First-principles data

orthorhombic CaMgPtIn in Amm2 by r²SCAN -> resistivity times mean free path along worst axis 30.5 ×10⁻¹⁶ Ω m²
RhPd14Cu in Amm2 by r²SCAN -> resistivity times mean free path along worst axis 13.3 ×10⁻¹⁶ Ω m², spin polarisation of current 32 %
monoclinic La6As5 in C2/m by r2SCAN+rVV10 -> resistivity times mean free path along worst axis 38.3 ×10⁻¹⁶ Ω m², spin polarisation of current 7 %
orthorhombic MoFeAs2 in Pmc21 by r²SCAN -> resistivity times mean free path along worst axis 53.7 ×10⁻¹⁶ Ω m², spin polarisation of current 11 %
orthorhombic Ni3Au5 in Cmmm by r²SCAN -> resistivity times mean free path along worst axis 16.3 ×10⁻¹⁶ Ω m²
orthorhombic YbAu3 in Pmmn by r²SCAN -> resistivity times mean free path along worst axis 16.1 ×10⁻¹⁶ Ω m²
hexagonal Zr6Sb2P in P-62m by r²SCAN -> resistivity times mean free path along worst axis 26.0 ×10⁻¹⁶ Ω m²
hexagonal Zr2NiP2 in P63/mmc by r²SCAN -> resistivity times mean free path along worst axis 55.2 ×10⁻¹⁶ Ω m²
tetragonal WPd6Cu in P4/mmm by r²SCAN -> resistivity times mean free path along worst axis 41.6 ×10⁻¹⁶ Ω m²
Ir4SiP in P4/mmm by r²SCAN -> resistivity times mean free path along worst axis 6.96 ×10⁻¹⁶ Ω m²
Sr6Ir2In in Immm by r²SCAN -> resistivity times mean free path along worst axis 91.8 ×10⁻¹⁶ Ω m², spin polarisation of current 9 %
CaZn2Sn2 in C2/m by r²SCAN -> resistivity times mean free path along worst axis 157 ×10⁻¹⁶ Ω m²
monoclinic Ag2Au8Ga in C2/m by r²SCAN -> resistivity times mean free path along worst axis 13.5 ×10⁻¹⁶ Ω m²
orthorhombic Ca3Pt2Au in Cmmm by r²SCAN -> resistivity times mean free path along worst axis 19.6 ×10⁻¹⁶ Ω m²
monoclinic AgGa9Al2 in C2/m by r²SCAN -> resistivity times mean free path along worst axis 11.8 ×10⁻¹⁶ Ω m²
orthorhombic Ba3PtAu2 in Cmmm by r²SCAN -> resistivity times mean free path along worst axis 19.9 ×10⁻¹⁶ Ω m²
tetragonal Zr5Ga2Bi in I4/mcm by r²SCAN -> resistivity times mean free path along worst axis 23.5 ×10⁻¹⁶ Ω m²
hexagonal Zr6VSb2 in P-62m by r²SCAN -> resistivity times mean free path along worst axis 38.5 ×10⁻¹⁶ Ω m²
tetragonal Ir2Zn2Ga in P4/mbm by r²SCAN -> resistivity times mean free path along worst axis 51.6 ×10⁻¹⁶ Ω m²
rhombohedral Ba2Pd2Zn15 in R-3m by r²SCAN -> resistivity times mean free path along worst axis 29.6 ×10⁻¹⁶ Ω m²
monoclinic CuPdTe4 in P2/m by r2SCAN+rVV10 -> resistivity times mean free path along worst axis 30.2 ×10⁻¹⁶ Ω m²
monoclinic MgZr5P6 in C2/m by r²SCAN -> resistivity times mean free path along worst axis 23.4 ×10⁻¹⁶ Ω m²
orthorhombic CaPtSn2 in Cmcm by r²SCAN -> resistivity times mean free path along worst axis 22.2 ×10⁻¹⁶ Ω m²
monoclinic vanadium(IV) telluride in C2/m by r2SCAN+rVV10 -> resistivity times mean free path along worst axis 49.2 ×10⁻¹⁶ Ω m², spin polarisation of current -21 %
Au4BiSb in Amm2 by r²SCAN -> resistivity times mean free path along worst axis 19.4 ×10⁻¹⁶ Ω m²
orthorhombic VIrGa in Cmcm by r²SCAN -> resistivity times mean free path along worst axis 43.3 ×10⁻¹⁶ Ω m²
hexagonal Zr6MnTe2 in P-62m by r²SCAN -> resistivity times mean free path along worst axis 55.9 ×10⁻¹⁶ Ω m², spin polarisation of current 35 %
SrMg4Pd2 in P42/mnm by r²SCAN -> resistivity times mean free path along worst axis 15.5 ×10⁻¹⁶ Ω m²
monoclinic NaPb2MnBr8 in P2/m by r2SCAN+U+rVV10 -> resistivity times mean free path along worst axis 377 ×10⁻¹⁶ Ω m², spin polarisation of current 84 %
BaCuGe in P-6m2 by r²SCAN -> resistivity times mean free path along worst axis 91.2 ×10⁻¹⁶ Ω m²
orthorhombic Sc3Ti2Zn3 in Immm by r²SCAN -> resistivity times mean free path along worst axis 28.8 ×10⁻¹⁶ Ω m²
orthorhombic SrMgAg in Pnma by r²SCAN -> resistivity times mean free path along worst axis 24.6 ×10⁻¹⁶ Ω m²